First-principles data

Calculations on W3MoTe8 (P-6m2) with optB88-vdW yield a volume of 27.4 Å³/atom. With PBEsol, we obtain for a 2D form of W2MoSe6 (tungsten molybdenum selenide) a mean distance to the nearest neighbour of 2.521 Å, a height between the outermost atoms of 3.349 Å, a lattice constant a of 3.272 Å, a lattice constant b of 17.00 Å and a mean distance from the Se site to its 3 nearest neighbours of 2.522 Å. With HSE06@PBE, we obtain for Li2Be2GeS (P4mm) a calculated smallest direct gap of 1.488 eV. Calculations on Y2Si2O7 (Fd-3m) (at 6 GPa) with PBEsol yield an electron effective mass of 1.19 m_e.